{"formula": "Nb₂CoPd", "sg": "P4/mmm, No. 123", "xc": "r²SCAN", "total magnetic moment per atom [μB per atom]": 0.00}
{"formula": "K₂CaCu₃F₁₂", "sg": "C2/m, No. 12", "xc": "r²SCAN", "total magnetic moment per atom [μB per atom]": 0.08}